Simulation summary

With HSEsol, we obtain for Ag4Cu4Al8OTe15 (P1) a computed Eg (with SOC) of 1.97 eV, a ρ_calc of 5.26 g/cc and a decomposition energy ΔEd (compound minus competing phases) of 68 meV per atom.
Calculations on LaIn17Al6O36 (P1) with HSE06 yield a computed Eg (with SOC) of 3.37 eV.
Calculations on TaXe15N16H16O48F32 (Cm) with HSE06 yield a computed Eg (with SOC) of 2.66 eV.
With r2SCAN+U, we obtain for Y8ZnNi3F32 (C2/m) a computed Eg (with SOC) of 5.21 eV.
Calculations on Ag40AlSb7S32 (Cm) with r2SCANh yield a computed Eg (with SOC) of 1.54 eV, a ρ_calc of 6.03 g/cc and a decomposition energy ΔEd (compound minus competing phases) of 21 meV per atom.
Calculations on MgHg15Cd16O32 (C2/m) with r2SCANh yield a computed Eg (with SOC) of 1.86 eV, a ρ_calc of 9.19 g/cc and a decomposition energy ΔEd (compound minus competing phases) of 39 meV per atom.
Calculations on LaLu31O32(O2)16 (Cm) with HSE06 yield a computed Eg (with SOC) of 5.84 eV.
Calculations on Ba8ScRh7F40 (P-1) with HSE06 yield a computed Eg (with SOC) of 2.62 eV.
With r2SCANh, we obtain for La12Bi3AsO28 (C2/m) a computed Eg (with SOC) of 2.78 eV, a ρ_calc of 6.86 g/cc and a decomposition energy ΔEd (compound minus competing phases) of 31 meV per atom.
Calculations on HgCd16Zn7Se16S8 (Pm) with HSEsol yield a computed Eg (with SOC) of 1.73 eV, a ρ_calc of 5.50 g/cc and a decomposition energy ΔEd (compound minus competing phases) of 23 meV per atom.
With HSE06, we obtain for Ca15Bi32MgO64 (C2/m) a computed Eg (with SOC) of 2.82 eV.
Calculations on Ag3AuIr4(SO4)8 (C2/m) with HSE06 yield a computed Eg (with SOC) of 3.31 eV, a ρ_calc of 5.20 g/cc and a decomposition energy ΔEd (compound minus competing phases) of 17 meV per atom.
With HSE06, we obtain for Zr7GeO16 (P1) a computed Eg (with SOC) of 5.33 eV.
Calculations on Ga24TiSi7C8N24 (Cm) with r2SCANh yield a computed Eg (with SOC) of 3.85 eV, a ρ_calc of 5.52 g/cc and a decomposition energy ΔEd (compound minus competing phases) of 71 meV per atom.
Calculations on Hf7Sn(CN2)16 (C2) with r2SCANh yield a computed Eg (with SOC) of 3.56 eV, a ρ_calc of 3.72 g/cc and a decomposition energy ΔEd (compound minus competing phases) of 46 meV per atom.
Calculations on KY18Cu5Si6S42 (R3) with r2SCANh yield a computed Eg (with SOC) of 2.73 eV, a ρ_calc of 3.93 g/cc and a decomposition energy ΔEd (compound minus competing phases) of 51 meV per atom.
Calculations on LuY3Bi8Ta4O28 (P2/m) with r2SCANh yield a computed Eg (with SOC) of 2.98 eV, a ρ_calc of 8.62 g/cc and a decomposition energy ΔEd (compound minus competing phases) of 64 meV per atom.
Calculations on SrMg4Fe3P16O48 (P-1) with r2SCAN+U yield a computed Eg (with SOC) of 3.56 eV.
Calculations on In8Al23BiP32 (P-42m) with r2SCANh yield a computed Eg (with SOC) of 1.09 eV, a ρ_calc of 3.24 g/cc and a decomposition energy ΔEd (compound minus competing phases) of 38 meV per atom.
With r2SCANh, we obtain for Zn8Fe4SbO4(PO4)7 (P1) a computed Eg (with SOC) of 1.90 eV, a ρ_calc of 4.15 g/cc and a decomposition energy ΔEd (compound minus competing phases) of 67 meV per atom.
With HSE06, we obtain for Ba3SrZr4O12 (I4/mmm) a computed Eg (with SOC) of 4.71 eV.
With HSE06, we obtain for BaSr11Lu24O48 (Imm2) a computed Eg (with SOC) of 4.66 eV.
Calculations on Ag2HgGeSe2S2 (C2) (gap: HSE06, wavelength: 589, thickness: 500) with HSE06 (with r2SCAN's spin-orbit coupling added) yield a computed Eg (with SOC) of 1.06 eV and a computed lowest direct gap minus fundamental gap (SOC included) of 0.00 eV.
Calculations on Ag7CuCd4Si4S16 (I-4) with r2SCANh yield a computed Eg (with SOC) of 1.96 eV, a ρ_calc of 4.50 g/cc and a decomposition energy ΔEd (compound minus competing phases) of 17 meV per atom.
With r2SCANh, we obtain for Mg7Hg8GeSi16As32 (I-4) a computed Eg (with SOC) of 0.59 eV, a ρ_calc of 5.16 g/cc and a decomposition energy ΔEd (compound minus competing phases) of 36 meV per atom.
Calculations on Cs12Hg11CdSb12Se36 (Cm) with HSEsol yield a computed Eg (with SOC) of 1.52 eV, a ρ_calc of 5.97 g/cc and a decomposition energy ΔEd (compound minus competing phases) of 34 meV per atom.
With HSEsol, we obtain for Tl24Hg7CdBr40 (I-4m2) a computed Eg (with SOC) of 2.51 eV, a ρ_calc of 7.00 g/cc and a decomposition energy ΔEd (compound minus competing phases) of 20 meV per atom.
With HSEsol, we obtain for Ag8Mg16InGa7Te32 (I-42m) a computed Eg (with SOC) of 1.86 eV, a ρ_calc of 4.87 g/cc and a decomposition energy ΔEd (compound minus competing phases) of 12 meV per atom.
Calculations on Mo7SiS16 (Cm) with HSE06 yield a computed Eg (with SOC) of 0.31 eV.
Calculations on Ba15CdTi24O64 (Cm) with HSE06 yield a computed Eg (with SOC) of 4.26 eV.
Calculations on TlAg7Ga8O16 (P1) with r2SCANh yield a computed Eg (with SOC) of 2.02 eV, a ρ_calc of 6.66 g/cc and a decomposition energy ΔEd (compound minus competing phases) of 70 meV per atom.
Calculations on Sr16Sc31SbO64 (Cm) with HSE06 yield a computed Eg (with SOC) of 2.85 eV.